Crystal; Functional; Remark; Thermochemical threshold energy at 0 K [eV]
gas-phase dissociative electron attachment e⁻ + SeHEt → SeH⁻ + C2H5; CCSD(T)//ωB97X-D3(BJ); not checked against measurements; 0.49